First-principles data

[r²SCAN+rVV10] CdSn2O2Br2 in C2/m, sheet, 3 layers: ionization potential = 6.00 eV
[DFT (r2SCAN)] Ag1 Cd1 P1 S4 in C2: me* = 0.29 m_e
[hybrid DFT (HSE06)] Ba2 Bi3 Li8 Sb1 in Pm (remark: doubtful: it includes the strain energy of another functional's geometry): energy of mixing ΔE_mix (reference states: Li4BaBi2 and Li4BaSb2, both in space group R-3m) = 0.789 meV/atom
[PBEsol+D3(BJ)] Mg1 Se1 Te1 Zn1 in R3m, Bi_Se defect, substituted fraction x = 1/16 (remark: doubtful: it includes the strain energy of another functional's geometry): substitution energy = 3.59 eV
[DFT (r2SCAN)] Au1 Co1 O2(11-20) surface in R-3m, 4.3-Å-thick slab: surface energy γ = 1.36 J m-2
[vdW-DF-C09] F6 Na1 Rh1 Sr1 in P312, O_i (q = 0) defect, 27-atom supercell, elemental reference states (remark: doubtful: it includes the strain energy of another functional's geometry): energy of formation = 0.72 eV
[CHGNet 0.3.0 (machine-learned potential)] Fe1 O1 Pd1 Te1(101) surface in P4/nmm, 7.0-Å-thick slab: surface energy γ = 0.36 J m-2
[DFT (r2SCAN)] Cd3 Hg3 Mg1 S7 in P1, Cu_Cd defect (site 1 of 3), substituted fraction x = 1/6 (remark: doubtful: the moment doesn't fit the electron count, so bands are partly filled on this k-mesh): total spin moment ms of the cell = 0.588 Bohr magnetons, largest local spin magnetic moment μ_spin = 0.227 Bohr magnetons
[HSE12s] Ag2Cu7 in P-31m, neutral Cu vacancy (next to 6 Ag and 6 Cu), 27-atom cell: average DOS within approximately ±0.4 eV of the Fermi level = 0.240 states/eV per atom
[rSCAN] Li2BaCaP2 in P-3m1, Rb substituting for Ba, 1 in 4 (remark: doubtful: it includes the strain energy of another functional's geometry): substitution energy = 2.38 eV
[DFT (r2SCAN)] Au1 Ca2 Ga1(110) surface in Fm-3m, 7.6-Å-thick slab: computed band gap Eg = 0.00 eV
[DFT (r2SCAN)] Ir1 Ni2 Zn3 Zr3 in P-62m: lattice parameter a = 7.069 Å, c-axis length = 3.304 Å
[WC] Ga2Al5N7 in R3m, C substituting for N (site 1 of 7), 14.3% C (remark: doubtful): total spin moment ms of the cell = 0.212 Bohr magnetons, largest local spin magnetic moment μ_spin = 0.145 Bohr magnetons
[DFT-PBEsol] Pt4Cu3Al3 in P3m1, (11-20) surface, 8.3 Å film: average DOS within approximately ±0.2 eV of the Fermi level = 0.387 states/eV per atom
[DFT (r2SCAN)] In3 Sc3 Se8 Ti1 in R-3m, Cd_In defect, substituted fraction x = 1/6: lattice parameter a = 7.705 Å, c-axis length = 22.22 Å, average distance from the dopant site to its 6 nearest neighbors = 2.962 Å, volume change per atom = -2.174 %
[hybrid DFT (HSE06)] Au2CuSn3 in C2/m, (100) surface, 19.5 Å film: electron work function = 4.56 eV
[PET-OMAD-S (machine-learned potential)] Al3 Ga2 In2 Sb7 in P1, Si_Sb defect (site 3 of 7), substituted fraction x = 1/14: substitution energy = 0.82 eV
[vdW-DF3-opt2] As1 Ba2 Sb1 Zn1(100) surface in P21/m, 14.9-Å-thick slab: CBM depth below vacuum = 2.77 eV
[r²SCAN+rVV10] Ta2CrMn3 in R-3m, Mo substituting for Ta, 1 in 8 (remark: doubtful): average DOS within approximately ±0.4 eV of the Fermi level = 0.750 states/eV per atom, spin polarization P close to the Fermi level = 19.91 %, total spin moment ms of the cell = 18.81 Bohr magnetons, largest local spin magnetic moment μ_spin = 2.319 Bohr magnetons
[r²SCAN+D3(BJ)] Hf3 N4 Ta1 in Pmm2, C_i (q = 0) defect, 32-atom supercell, elemental reference states: energy of formation = 4.08 eV
[MACE-MPA-0 (machine-learned potential)] Bi1 La8 N2 P4 Sb1 in Amm2: atomic volume = 28.5 A^3/atom
[DFT (r2SCAN)] SrAu8Ag3 in Cm: formation enthalpy = -0.22 eV per atom
[DFT-PBEsol] U2N3 in P-3m1, (10-11) surface, 8.3 Å film: average nearest-neighbor distance = 2.232 Å, geometric slab thickness excluding atomic radii = 7.161 Å, minimum interatomic distance = 2.169 Å
[DFT (r2SCAN)] Sc3 Se2 Si1 in Immm, S_Se defect, 25% S substitution: average DOS within approximately ±0.4 eV of the Fermi level = 0.333 states/eV per atom